Calculated properties

Q: What does r²SCAN give for BaAuZn$_2$Ge (I4mm)?
A: The bulk modulus is 64 GPa.